HISS+SOC run on Au3PtGa4 [P4/mmm] finished: density of states within about 0.2 eV of the Fermi level = 0.221 states/eV per atom
DFT (PBEsol) run on CaBeZn2O4 [I-42m] finished: volume = 10.7 Å³/atom
PET-MAD-S 1.6 (machine-learned potential) run on Ru2Rh4In5Ga [I4mm], +1% [110] uniaxial strain finished: energy relative to the unstrained cell = 0.695 meV/atom, uniaxial stress, positive in tension = 1.361 GPa
DD-RSH-CAM run on MgZrTeO6 [P312] finished: computed smallest direct gap = 5.979 eV